First-principles data

- Se (P2<sub>1</sub>): rev-vdW-DF2 (remark: doubtful) CBM effective mass 0.83 m_0
- Be1 Cu1 Ga1 Se3 (Cc), (001)-plane biaxial strain: -0.5%: PBEsol CBM effective mass 0.12 m_0
- Kr (Fm-3m), (111)-plane biaxial strain: +3%, cell clamped out of plane: mBEEF CBM effective mass 0.56 m_0; vs experiment: unstrained Kr (solid, Fm-3m): electron mass 0.5 m_e (from Wannier series of methyl iodide impurity, impurity absorption spectra)
- C<sub>4</sub>H<sub>8</sub>N<sub>10</sub>O<sub>8</sub> (P-1): vdW-DF2 (remark: doubtful) CBM effective mass 5.12 m_0
- C<sub>16</sub>H<sub>4</sub>Cl<sub>4</sub>N<sub>4</sub> (P-1), (001)-plane biaxial strain: +0.5%: rVV10 (remark: doubtful) CBM effective mass 3.35 m_0
- Cs3 K1 O6 Rb2 (Imm2): r2SCAN CBM effective mass 0.62 m_0
- TiSiC2 (P63mc), +0.75% uniaxial strain along [11-20]: LDA CBM effective mass 0.66 m_0
- MgCd2Zn4Te7 (R3m), +1.5% biaxial strain in the (0001) plane: r2SCAN CBM effective mass 0.11 m_0
- Sr6TeS4Se (C2/m), at 1.5 GPa: HSE06 (remark: doubtful) CBM effective mass 0.39 m_0
- Al1 As7 Ga6 In1 Sb1 (Cm), -1.5% uniaxial strain parallel to [001]: LAK CBM effective mass 0.09 m_0
- Ca4 Hf3 O10 (I4/mmm), in the unit cell of Sr<sub>4</sub>Hf<sub>3</sub>O<sub>10</sub>: r2SCAN CBM effective mass 0.56 m_0
- Al1 Ga7 S8 (P3m1), (0001)-plane biaxial strain: +1%: rVV10 CBM effective mass 0.18 m_0
- Au1 K3 O2 Te1 Tl2 (P-4m2): TM CBM effective mass 0.78 m_0
- Cd5 Hg1 S3 Te3 (Cm), (001)-plane biaxial strain: +0.8%: r2SCAN CBM effective mass 0.09 m_0
- Cs3TaSe3Te (Cmc21): r2SCAN CBM effective mass 1.00 m_0
- Ga7 In1 S1 Se7 (P3m1), (0001)-plane biaxial strain: +3%: r²SCAN+D3(BJ) CBM effective mass 0.13 m_0
- Cd5 Mg1 S1 Te5 (Pmm2): r2SCAN CBM effective mass 0.12 m_0
- As2 Ba3 Be3 H3 P1 (R3), (10-10)-plane biaxial strain: +1.6%: PBEsol (remark: doubtful) CBM effective mass 1.25 m_0
- C<sub>6</sub>H<sub>4</sub>Br<sub>2</sub>O<sub>2</sub>S (Pc), (001)-plane biaxial strain: +1%: HSE06+D3(BJ) CBM effective mass 0.95 m_0
- C<sub>2</sub>H<sub>6</sub>N<sub>10</sub>S<sub>2</sub> (P-1): rVV10 (remark: doubtful: two programs disagree under rVV10) CBM effective mass 2.92 m_0
- Al3 Cd2 Cr1 O8 (R-3m), in the unit cell of Zn<sub>2</sub>CrAl<sub>3</sub>O<sub>8</sub>: r2SCAN CBM effective mass 0.39 m_0
- Al1 Cu1 F4 (P-43m), at p = 4 GPa: PBEsol CBM effective mass 0.52 m_0
- Mg7 S2 Se2 Te3 (R3m): r2SCAN CBM effective mass 0.24 m_0
- Mn3CdO4 (R-3m): r2SCAN CBM effective mass 0.26 m_0